The C$_{O}$-N$_{O}$ associate in ferroelectric orthorhombic hafnia (charge +3, at a 3-fold site of O, C1 symmetry, atom: the defect's C, with 1 N, 1 O and 3 Hf as neighbours) was studied in r²SCAN (remark: the structure may be metastable in r2SCAN), where its on-site force constant along the stiffest axis (all other atoms fixed) equals 64.6 eV/Å², its second-largest eigenvalue of the single-atom Hessian (all other atoms frozen) equals 21.2 eV/Å² and its self-force constant along the softest principal axis with the rest of the lattice frozen equals 7.95 eV/Å².

Vacancy-assisted Ga migration in titanium carbide (Fm-3m) (on C's site, paired with a vacancy of C) was studied in RPBE on r²SCAN geometries (remark: the same calculation in r2SCAN missed its lab check), where its E$_{a}$ for diffusion at constant c$_{v}$ equals 2.35 eV.

Within RPBE, Al diffusion along the coincidence interface of Cu(111) with Al-terminated wurtzite AlN(0001) (matched at 13:9 surface cells, rotated by 13.9°, AlN strained by -2.2% and -2.2%) (remark: the same calculation in r2SCAN missed its lab check; an idealized interface) is found to have a segregation energy from the energetically most favorable site in bulk copper (negative if exothermic) of 0.00 eV.

The Sc$_{Ga}$-N$_{i}$ associate in gallium nitride (charge 0, C1 but nearly Cs symmetry, local vibrational mode: the 2nd highest of 3, an asymmetric Ga-N-Sc stretch) was studied in r²SCAN, where its fraction of the mode's kinetic energy localized on the defect's N atom equals 0.66, its fraction of the mode's kinetic energy on one N atom 1.34 Å from the defect N atom equals 0.16, its kinetic energy distribution (KED) fraction for one scandium atom 2.00 Å from the defect's nitrogen equals 0.07, its kinetic energy distribution (KED) fraction for one gallium atom 1.84 Å from the defect's nitrogen equals 0.03 and its angle between the c axis and the displacement of the defect N atom equals 18 deg.